Simulation summary

Fe<sub>3</sub>Te<sub>4</sub> in Fd-3m, #227, (211) face; r2SCAN meta-GGA; workfunction: 4.99 eV
B2 LiPd, (310) face; r2SCAN meta-GGA; workfunction: 3.58 eV
Zr<sub>9</sub>O<sub>2</sub>N<sub>4</sub> in P-3c1, #165, (01-14) face; r2SCAN meta-GGA; workfunction: 2.95 eV
ThRu<sub>2</sub>Si<sub>2</sub> in Fddd, #70, (110) face; r2SCAN meta-GGA; workfunction: 3.98 eV